Calculated properties

Calculations on B₂H₆/(2×1)-O/Mo(110) with half a monolayer of threefold-site O (molecular adsorbate, areal density 0.89 nm⁻²) with r2SCAN+rVV10 (remark: at best metastable, as a reacted form is lower in r2SCAN+rVV10) yield a length of the shortest adsorbate-to-surface H-Mo bond of 2.13 angstrom and a largest B-H bond length change, adsorbed minus free molecule of 0.037 angstrom.